Simulation summary

1. S-for-Ti substitutional defect at the coincidence heterointerface between C54 TiSi2(001) and N-terminated TiN(111), substituting on the most open Ti site, one solute atom per 1.38 nm², matched at 7:19 surface cells, rotated by 4.2°, TiN strained by -3.1% and -3.6%, with a the shortest axis and c the longest: DFT (r2SCAN) (remark: not checked against measurements; an idealized interface, with no sites tried inside the TiN; may depend strongly on the coverage; the solute relaxes over 1 Å off that site) segregation energy relative to a substitutional site in bulk TiSi2 (negative = favorable segregation) -1.09 eV
2. substitutional S on a Si site at the C54 TiSi2(001)/N-terminated wurtzite AlN(000-1) coincidence interface, one solute in every 0.79 nm², 4:9 surface cells coincident, 0.1° twist, AlN lattice strained by 2.5% and 1.9%, axes ordered from a (shortest) to c (longest): DFT (r2SCAN) (remark: not checked against measurements; an idealized interface, with no sites tried inside the AlN) E_seg,min (from a substitutional site in bulk TiSi2, negative if bound) -0.79 eV